First-principles data

Q: What does HSE06 hybrid DFT give for NiIrWV (space group Pmmm)?
A: The density of states within about 0.2 eV of the Fermi level is 0.371 states/eV per atom, the mean Fermi velocity is 6.646 10⁵ m/s, the shear modulus (Hill average) is 144.3 GPa, the Young's modulus (Hill average) is 373.3 GPa, the Poisson's ratio (Hill average) is 0.294 and the longitudinal speed of sound in a polycrystal is 5.677 km/s.

Q: What does HSE06 hybrid DFT give for Ti₃Se (space group R-3c) (remark: without LO-TO splitting)?
A: The top optical phonon is 361 cm-1.

Q: What does DFT-LDA give for CaRhSi5 (space group P4/mmm) (on the lattice of CaRhAl5)?
A: The density of states within about 0.2 eV of the Fermi level is 0.315 states/eV per atom.

Q: What does HSE06 hybrid DFT give for Ga₂Rh₃Sr (space group P6/mmm)?
A: The energy of formation is -0.80 eV/atom.